formula & space group & system & method & remark & result \\
\hline
TiRu2Ge & Fm-3m & (110) surface, 4.3 Å film & DFT-HSE06 & - & work function Φ 4.33 eV \\
Zr$_{2}$PdCu$_{3}$In$_{2}$ & P$\bar{4}$m2, no. 115 & neutral antisite zirconium on the indium sublattice, 32-atom cell, from the pure elements & DFT-r2SCAN & - & defect formation energy 1.24 eV \\
IrO$_{2}$ & P4$_{2}$/mnm, no. 136 & zinc-on-iridium substitution, 1 in 8 & DFT-HSE06 & - & near-Fermi-level density of states (DOS, window half-width ≈ 0.4 eV) 0.319 states/eV per atom \\
La$_{3}$Cu$_{4}$P$_{4}$ & Immm, no. 71 & neutral phosphorus-site vacancy (5-fold site), 33-atom cell & r²SCAN+SOC & - & near-Fermi-level density of states (DOS, window half-width ≈ 0.4 eV) 0.404 states/eV per atom \\
Zr2TaGe2 & P4/mbm & neutral Zr vacancy, 40-atom cell, from the pure elements & DFT-HSE06 & doubtful: it includes the strain energy of another functional's geometry & defect formation energy 4.47 eV \\
cubic BaSi$_{2}$ & - & lead-on-silicon substitution, 1 in 32 & DFT-r2SCAN & - & length of lattice vector a 6.774 angstrom; mean dopant–neighbour distance over the 3 closest atoms 2.728 angstrom; volume change per atom 1.674 % \\
ordered Mn$_{3}$Al$_{0.25}$Ga$_{0.75}$ & Im$\bar{3}$m, no. 229 & - & DFT-PBEsol & - & net magnetization 1.09 μB/atom \\
MnPt3 & P63/mmc & (0001) surface, 9.0 Å film & TM & - & near-Fermi-level density of states (DOS, window half-width ≈ 0.2 eV) 1.052 states/eV per atom; spin polarisation in the vicinity of the Fermi level 5.35 %; largest single-site spin moment (m$_{max}$) 3.948 μB \\
Gd2S3 & Pnma & (001) surface, 15.1 Å film & DFT-PBEsol & - & mean nearest-neighbour distance 2.683 angstrom; slab thickness d between the centres of the outermost atoms 13.49 angstrom; minimum nearest-neighbour distance 2.576 angstrom \\
KBaSb (110) surface & F$\bar{4}$3m, no. 216 & 8.6 Å film & DFT-HSE06 & - & mean nearest-neighbour distance 3.479 angstrom; slab thickness d between the centres of the outermost atoms 6.329 angstrom; minimum nearest-neighbour distance 3.409 angstrom \\
V$_{3}$W$_{3}$Mo$_{2}$ & Immm, no. 71 & - & DFT-PBEsol & - & near-Fermi-level density of states (DOS, window half-width ≈ 0.2 eV) 0.543 states/eV per atom; arithmetic mean of the Voigt and Reuss shear moduli 104.9 GPa; E$_{VRH}$ 278.4 GPa; Poisson's ratio (Voigt–Reuss–Hill average) 0.327; v$_{L}$ (polycrystal) 5.636 km s⁻¹; aggregate shear-wave velocity V$_{S}$ 2.856 km s⁻¹ \\
Ba$_{2}$GeTe$_{5}$ & Cm, no. 8 & neutral barium-site vacancy, 32-atom cell & DFT-PBEsol & - & mean radial displacement of the defect's first coordination shell (positive outward) 0.036 angstrom; largest atomic shift in the host crystal 0.266 angstrom \\
Ti$_{3}$Ta$_{3}$Ge$_{4}$ & C2, no. 5 & neutral titanium-site vacancy (site 1 of 2), 30-atom cell & DFT (LDA) & - & near-Fermi-level density of states (DOS, window half-width ≈ 0.4 eV) 0.518 states/eV per atom \\
Cs$_{2}$MnSnTe$_{4}$ (001) surface & Fddd, no. 70 & 12.7 Å film & PBEsol+DMFT & - & largest long-lived d-shell local moment in the paramagnetic state 4.763 μB; maximum instantaneous local moment of a d shell 4.789 μB \\
WCo$_{8}$ & I4/mmm, no. 139 & - & DFT-HSE06 & - & volume per atom 12.2 Å3/atom \\
SrPd$_{2}$Sb & Pnma, no. 62 & - & DFT-PBEsol & - & near-Fermi-level density of states (DOS, window half-width ≈ 0.4 eV) 0.329 states/eV per atom; arithmetic mean of the Voigt and Reuss shear moduli 28.42 GPa; E$_{VRH}$ 76.66 GPa; Poisson's ratio (Voigt–Reuss–Hill average) 0.349; v$_{L}$ (polycrystal) 3.906 km s⁻¹; aggregate shear-wave velocity V$_{S}$ 1.883 km s⁻¹ \\